Crystal  Space group  Case  Functional  Remark  Result
monoclinic HfNbSe<sub>2</sub>Te<sub>2</sub>  C2/m, monoclinic  biaxial ε<sub>∥</sub> = -1%, (100) plane  rev-vdW-DF2  -  density of states N(E) averaged over approximately E<sub>F</sub> ± 0.2 eV 0.491 states/eV per atom; strain energy 1.937 meV/atom; average in-plane stress (tensile positive) -1.150 GPa
Gd2BiO2  I4/mmm  +1.5% shear strain between [100] and [001]  DFT (PBEsol)  -  magnetic moment per atom 2.8 μB/atom
orthorhombic vanadium monotelluride (VTe)  Cmcm, orthorhombic  biaxially strained by +2% in the (001) plane, cell otherwise fixed  PBEsol+DMFT  -  theoretical energy gap 0.0 eV
Hf2ReMn3  R-3m  -  r²SCAN+SOC  doubtful  magnetic moment per atom 0.7 μB/atom
orthorhombic LuO<sub>3</sub>Y  Pnma, orthorhombic  biaxially strained by +3% in the (100) plane, cell otherwise fixed  PBE0  -  theoretical energy gap 6.3 eV
Ta4SnC2As  P-6m2  +0.8% biaxial strain in the (0001) plane  HSE06 hybrid DFT  -  density of states N(E) averaged over approximately E<sub>F</sub> ± 0.2 eV 0.274 states/eV per atom; strain energy 1.514 meV/atom; average in-plane stress (tensile positive) 2.279 GPa
tetragonal CrPt<sub>5</sub>  P4/mmm, tetragonal  -  WC  doubtful: it includes the strain energy of another functional's geometry  heat of formation -0.1 eV/atom
rhombohedral GaMg<sub>2</sub>O<sub>6</sub>Pd  R3, rhombohedral  -  SevenNet-l3i5 (machine-learned potential)  without LO-TO splitting  highest-frequency Γ mode without LO–TO splitting 607 cm-1
orthorhombic GaInSSe  Pmn2<sub>1</sub>, orthorhombic  biaxial ε<sub>∥</sub> = +1%, (001) plane  GW (G₀W₀@PBEsol)  -  theoretical energy gap 2.2 eV
cubic Ag<sub>3</sub>V  Pm-3m, cubic  -  TM  -  magnetic moment per atom 0.9 μB/atom
rhombohedral Al<sub>3</sub>Se<sub>2</sub>  R-3m, rhombohedral  -  RPA@r²SCAN  -  heat of formation -0.4 eV/atom
tetragonal S<sub>5</sub>SnSr<sub>4</sub>  I4/m, tetragonal  -  PET-MAD-S 1.6 (machine-learned potential)  -  atomic volume 27 Å^3/atom